Simulation summary

| crystal | symmetry | case | functional | remark | result |
|---|---|---|---|---|---|
| trigonal Si<sub>3</sub>N<sub>4</sub> (silicon nitride) | P31c, no. 159 | α-Si3N4-type structure, in tension along [10-10], other stresses relaxed | r²SCAN | - | Young's modulus (at small strain) 369 GPa |
| In-Ga-Zn oxide (amorphous, 1:4:1 metal atomic ratio) | - | Ga atom (bonded to 5 O; 2.38 Å from the defect) (the lower in coupling of 2 such) at interstitial H (charge +1; as a hydroxyl; nearest metals Ga at 2.4 Å, Ga at 2.4 Å, Zn at 2.4 Å, Ga at 2.8 Å and Zn at 3.1 Å) | r²SCAN | such values missed their lab check; a learned potential made the glass | quadrupole coupling C_Q of ⁷¹Ga -8.5 MHz; field-gradient asymmetry η 0.86 |
| anatase TiO<sub>2</sub>(001) bearing 4.7 terminal OH per nm² | - | band of the bend of OH bonded to Ti (mixed with the torsion of OH bonded to Ti; the highest in wavenumber of 4 such; 2 modes per cell), 1.3 nm² cell | r2SCAN+rVV10 | such values missed their lab check in r2SCAN+rVV10; the real surface's full reconstruction is left out | harmonic wavenumber of the band's lowest mode 981 cm-1; harmonic wavenumber of the band's highest mode 990 cm-1 |
| indium zinc oxide (amorphous, 1 In per 2 Zn) | - | nearest metal to an H on metal at an O vacancy holding one H (charge -1; with two electrons trapped on metals) | r²SCAN | such values missed their lab check; a learned potential made the glass; most sites may ionize in a larger cell; some sites include a lasting rearrangement of the glass; most sites are probably less stable than at charge +1 | size of the quadrupole coupling C_Q of ⁶⁷Zn (mean over 23 sites where that is Zn) 16.4 MHz; size of the quadrupole coupling C_Q of ⁶⁷Zn (lowest of 23 sites where that is Zn) 8.7 MHz; size of the quadrupole coupling C_Q of ⁶⁷Zn (highest of 23 sites where that is Zn) 24.1 MHz; scatter (1σ) of the size of the quadrupole coupling C_Q of ⁶⁷Zn (over 23 sites where that is Zn) 4.1 MHz; size of the quadrupole coupling C_Q of ⁶⁷Zn (mean over the 17 sites where it's bonded to 3 O and 1 H) 17.4 MHz; size of the quadrupole coupling C_Q of ⁶⁷Zn (mean over the 6 sites where it's bonded to 4 O and 1 H) 13.6 MHz |